shorted Hf0.5Zr0.5O2-based FeCAP (Pca21 phase, (111) orientation) with Rh(111) electrodes, 6 cation planes thick, ordered alloy, fcc Rh strained to fit the film, abrupt single-domain model, polarization counted from cubic fluorite, polarized from bottom to top, with one O vacancy just above cation plane 5 from the bottom (by its place in the cubic fluorite), on a site that is fourfold in the bulk, one per 45 Å², neutral cell, planes counted from the interface that the polarization points away from
functional: r2SCAN+rVV10
remark: not checked against measurements
band shift ΔE in cation layer 1 (defective minus pristine, Fermi levels aligned): -0.14 eV
band shift ΔE in cation layer 2 (defective minus pristine, Fermi levels aligned): -0.29 eV
band shift ΔE in cation layer 3 (defective minus pristine, Fermi levels aligned): -0.49 eV
band shift ΔE in cation layer 4 (defective minus pristine, Fermi levels aligned): -0.72 eV
band shift ΔE in cation layer 5 (defective minus pristine, Fermi levels aligned): -0.53 eV
band shift ΔE in cation layer 6 (defective minus pristine, Fermi levels aligned): -0.19 eV

a shorted capacitor of polar (Pca21) Hf0.5Zr0.5O2 (001) between O-ended RuO2(100) electrodes, 8 cation planes thick, ordered alloy, rutile RuO2 strained to fit the film, abrupt single-domain model, polarization counted from cubic fluorite, polarized from bottom to top, with one O vacancy in the outermost layer at the bottom interface, one per 79 Å², neutral cell, planes counted from the interface that the polarization points away from
functional: r2SCAN+rVV10
remark: not checked against measurements; the film became distorted at an interface
band shift ΔE in cation layer 1 (defective minus pristine, Fermi levels aligned): -0.24 eV
band shift ΔE in cation layer 2 (defective minus pristine, Fermi levels aligned): -0.23 eV
band shift ΔE in cation layer 3 (defective minus pristine, Fermi levels aligned): -0.21 eV
band shift ΔE in cation layer 4 (defective minus pristine, Fermi levels aligned): -0.18 eV
band shift ΔE in cation layer 5 (defective minus pristine, Fermi levels aligned): -0.15 eV
band shift ΔE in cation layer 6 (defective minus pristine, Fermi levels aligned): -0.11 eV

short-circuited MoSi2(001)/Hf0.5Zr0.5O2(001)/MoSi2(001) capacitor with a ferroelectric Pca2_1 film and Si-terminated electrodes, 8 cation planes thick, ordered alloy, tetragonal MoSi2 strained to fit the film, abrupt single-domain model, polarization counted from cubic fluorite, polarized from bottom to top, with one O vacancy in the outermost layer at the bottom interface, one per 53 Å², neutral cell, planes counted from the interface that the polarization points away from
functional: r2SCAN+rVV10
remark: not checked against measurements
band shift ΔE in cation layer 1 (defective minus pristine, Fermi levels aligned): -0.13 eV
band shift ΔE in cation layer 2 (defective minus pristine, Fermi levels aligned): -0.15 eV
band shift ΔE in cation layer 3 (defective minus pristine, Fermi levels aligned): -0.13 eV
band shift ΔE in cation layer 4 (defective minus pristine, Fermi levels aligned): -0.11 eV
band shift ΔE in cation layer 5 (defective minus pristine, Fermi levels aligned): -0.08 eV
band shift ΔE in cation layer 6 (defective minus pristine, Fermi levels aligned): -0.05 eV

a shorted capacitor of wurtzite AlN (0001) between MoSi2(110) electrodes, 8 cation planes thick, tetragonal MoSi2 strained to fit the film, abrupt single-domain model, polarized from bottom to top, with one N moved from the film's outermost layer into the electrode at the top interface, one per 75 Å², neutral cell, planes counted from the interface that the polarization points away from
functional: r2SCAN+rVV10
remark: not checked against measurements; an electrode reconstructed
band shift ΔE in cation layer 1 (defective minus pristine, Fermi levels aligned): -0.07 eV
band shift ΔE in cation layer 2 (defective minus pristine, Fermi levels aligned): -0.16 eV
band shift ΔE in cation layer 3 (defective minus pristine, Fermi levels aligned): -0.26 eV
band shift ΔE in cation layer 4 (defective minus pristine, Fermi levels aligned): -0.36 eV
band shift ΔE in cation layer 5 (defective minus pristine, Fermi levels aligned): -0.45 eV
band shift ΔE in cation layer 6 (defective minus pristine, Fermi levels aligned): -0.50 eV